Calculated properties

gaseous BiO, name: bismuth monoxide
functional: PBE0-D3(BJ)//ωB97X-D3(BJ)
remark: not checked against measurements
ionisation energy (vertical): 8.27 eV
IE_ad: 8.27 eV
vertical electron affinity: 1.22 eV
adiabatic electron affinity: 1.34 eV
anion VDE: 1.36 eV

gaseous Ru(CO)4, name: tetracarbonylruthenium
functional: CCSD(T)//ωB97X-D3(BJ)
remark: not checked against measurements
ionisation energy (vertical): 8.35 eV
IE_ad: 7.47 eV
vertical electron affinity: 1.35 eV
adiabatic electron affinity: 1.79 eV
anion VDE: 2.26 eV

gaseous Rh(O)H2, name: dihydridooxorhodium
functional: r²SCAN-D4//ωB97X-D3(BJ)
remark: not checked against measurements
ionisation energy (vertical): 9.25 eV
IP_ad (cation rearranges during geometry optimization): 8.89 eV
vertical electron affinity: 1.79 eV
adiabatic electron affinity: 1.96 eV
anion VDE: 2.01 eV

gaseous CH4, name: methane
functional: B2GP-PLYP-D3(BJ)//ωB97X-D3(BJ)
ionisation energy (vertical): 14.24 eV
IE_ad: 12.48 eV

gaseous Ti(SH)4, name: tetrakis(sulfanyl)titanium
functional: r²SCAN-D4//ωB97X-D3(BJ)
remark: not checked against measurements
ionisation energy (vertical): 9.30 eV
IE_ad: 8.87 eV
vertical electron affinity: 1.60 eV
adiabatic electron affinity: 2.18 eV
anion VDE: 2.50 eV

gaseous B(OEt)3, name: triethoxyborane (TEB)
functional: B2GP-PLYP-D3(BJ)//ωB97X-D3(BJ)
remark: not checked against measurements
ionisation energy (vertical): 10.15 eV
IE_ad: 9.75 eV

gaseous Ru(cod), name: (1,5-cyclooctadiene)ruthenium
functional: r²SCAN-D4//ωB97X-D3(BJ)
remark: not checked against measurements
ionisation energy (vertical): 6.16 eV
IE_ad: 6.09 eV

gaseous WF2(NH2), name: amidodifluorotungsten
functional: ωB97M-V//ωB97X-D3(BJ)
remark: not checked against measurements; a ground state's spin is unsure
ionisation energy (vertical): 7.92 eV
IE_ad: 7.85 eV
vertical electron affinity: 0.40 eV
adiabatic electron affinity: 0.70 eV

gaseous VO(OH)2, name: dihydroxooxovanadium
functional: r²SCAN-D4//ωB97X-D3(BJ)
remark: not checked against measurements
ionisation energy (vertical): 8.81 eV
IE_ad: 8.54 eV
vertical electron affinity: 0.64 eV
adiabatic electron affinity: 1.01 eV
anion VDE: 1.55 eV

gaseous AlF3(SMe2), name: (dimethyl sulfide)trifluoroaluminium
functional: PBE0-D3(BJ)//ωB97X-D3(BJ)
remark: not checked against measurements
ionisation energy (vertical): 10.87 eV
AIE (cation is a loosely bound fragment complex): 9.48 eV
EA_ad (anion is a loosely bound fragment complex): 0.84 eV
vertical detachment energy (VDE) of the anion as a loosely bound fragment complex: 4.46 eV

gaseous SiH3(vinyl), name: vinylsilane
functional: ωB97M-V//ωB97X-D3(BJ)
remark: not checked against measurements
ionisation energy (vertical): 10.28 eV
IE_ad: 9.71 eV

gaseous ZnH(vinyl), name: hydrido(vinyl)zinc
functional: B2GP-PLYP-D3(BJ)//ωB97X-D3(BJ)
remark: not checked against measurements
ionisation energy (vertical): 10.05 eV
IE_ad: 9.21 eV